{"formula": "Ag3InAl2Se6 (103) surface", "sg": "I-4", "case": "terminated by 3 Ag, with 2 Se beneath, from the bulk band edges", "xc": "r2SCAN+rVV10", "electron affinity (EA) [eV]": 4.49}
{"formula": "chalcopyrite GaAlP2 (001) surface", "case": "terminated by half a layer of P, with GaAl beneath, from the bulk band edges", "xc": "r2SCAN", "electron affinity (EA) [eV]": 3.96}